Computed values

Crystal & Space group & System & Functional & Remark & Energy of formation [eV] \\
\hline
Mg2Cd3Zn3S8 & Pm & neutral Zn-on-Cd antisite (site 1 of 3), 32-atom cell, from the pure elements & DFT-LDA & doubtful: it includes the strain energy of another functional's geometry & -0.31 \\
rock salt scandium nitride & Fm-3m & neutral point defect Vac$_{Sc}$, 32-atom simulation cell, Sc-rich chemical potentials & rev-vdW-DF2 & doubtful: it includes the strain energy of another functional's geometry & 9.54 \\
TaTe$_{2}$H & R3m & neutral point defect Vac$_{Te}$ (site 1 of 2), relative to the pure elements, supercell of 28 atoms & rVV10 & - & 1.85 \\
Y$_{2}$Sn$_{3}$Sb (yttrium tin antimonide) & I4$_{1}$/amd & neutral point defect Y$_{Sn}$ (12-fold site), relative to the pure elements, supercell of 24 atoms & LAK & doubtful: it includes the strain energy of another functional's geometry & 1.13 \\
ordered Cs$_{1.5}$Na$_{1.5}$As & R-3m & neutral point defect Vac$_{Na}$, relative to the pure elements, supercell of 32 atoms & r²SCAN & - & 1.20 \\
Ca$_{2}$NI & P6$_{3}$/mmc & neutral point defect Vac$_{Ca}$, relative to the pure elements, supercell of 32 atoms & DFT-LDA & doubtful: it includes the strain energy of another functional's geometry & 5.78 \\
ordered In$_{0.5}$Ga$_{0.5}$F$_{3}$ & P-31c & neutral point defect Vac$_{F}$, relative to the pure elements, supercell of 48 atoms & SevenNet-0 (machine-learned potential) & - & 2.92 \\
FeBaS$_{2}$O$_{8}$ & P-3 & neutral point defect Vac$_{O}$ (3-fold site), relative to the pure elements, supercell of 36 atoms & r²SCAN & - & 2.76 \\
Ti-Ta-Al compound Ti$_{4}$TaAl$_{5}$ & P2/m & neutral point defect Ti$_{Al}$ (site 1 of 3), relative to the pure elements, supercell of 30 atoms & r²SCAN & - & 1.01 \\
Mg4AlSn & P4/mmm & neutral H interstitial, 24-atom cell, from the pure elements & optB88-vdW & doubtful: it includes the strain energy of another functional's geometry & -0.08 \\
MgCdZn$_{2}$O$_{4}$ (magnesium cadmium zinc oxide) & Pmm2 & neutral point defect Vac$_{O}$ (next to 2 Mg and 2 Zn), relative to the pure elements, supercell of 32 atoms & r²SCAN & - & 5.14 \\
Y2Pt8P & Cm & neutral N interstitial, 33-atom cell, from the pure elements & GGA-PBEsol & - & 1.36 \\
Ra2CaPtO6 & Fm-3m & neutral O interstitial, 40-atom cell, from the pure elements & HSE & doubtful: it includes the strain energy of another functional's geometry & 2.68 \\
Ca-Mg-Ag compound Ca$_{3}$Mg$_{2}$Ag & C2/m & neutral point defect Ag$_{Mg}$ (next to 4 Ag, 8 Ca and 2 Mg), relative to the pure elements, supercell of 36 atoms & DFT-LDA & doubtful: it includes the strain energy of another functional's geometry & -0.25 \\
AlIn$_{3}$As$_{2}$Sb$_{2}$ & P1 & neutral point defect Vac$_{In}$ (site 1 of 3), relative to the pure elements, supercell of 32 atoms & mBEEF & doubtful: it includes the strain energy of another functional's geometry & 2.82 \\
La$_{4}$GeAsS$_{2}$ & P2/m & neutral point defect Ge$_{As}$, relative to the pure elements, supercell of 32 atoms & r²SCAN & - & 1.86 \\
Nb-Cu-Zn compound Nb$_{2}$CuZn$_{3}$ & P6$_{3}$/mmc & neutral point defect Vac$_{Cu}$, relative to the pure elements, supercell of 36 atoms & optB88-vdW & doubtful: it includes the strain energy of another functional's geometry & 1.32 \\
Sc-Ni-Zn compound ScNi$_{2}$Zn & P4/mmm & neutral point defect Zn$_{Ni}$, relative to the pure elements, supercell of 32 atoms & GGA-PBEsol & - & 0.60 \\
SiTe$_{2}$ (silicon ditelluride) & C2/c & neutral point defect Li$_{i}$, 36-atom simulation cell, Te-rich chemical potentials & HSE06+D3(BJ) & doubtful: it includes the strain energy of another functional's geometry & -1.22 \\
MgZr$_{3}$N (magnesium zirconium nitride) & Pmmm & neutral point defect B$_{i}$, relative to the pure elements, supercell of 30 atoms & r²SCAN & - & -0.65 \\
NaSr$_{2}$InBr$_{6}$ (sodium strontium indium bromide) & R3 & neutral point defect Vac$_{Sr}$ (site 1 of 2), relative to the pure elements, supercell of 30 atoms & HSE & - & 5.08 \\
Al$_{6}$NP$_{4}$As & Pm & neutral point defect N$_{P}$ (site 1 of 4), relative to the pure elements, supercell of 24 atoms & DFT-LDA & doubtful: it includes the strain energy of another functional's geometry & -0.15 \\
Zn$_{6}$SSe$_{2}$Te$_{3}$ & Cm & neutral point defect S$_{Te}$ (site 2 of 3), relative to the pure elements, supercell of 24 atoms & GGA-PBEsol & - & -0.79 \\
SnPb$_{4}$SeTe$_{4}$ & I4mm & neutral point defect Vac$_{Te}$ (site 1 of 4), relative to the pure elements, supercell of 30 atoms & GGA-PBEsol & - & 1.95 \\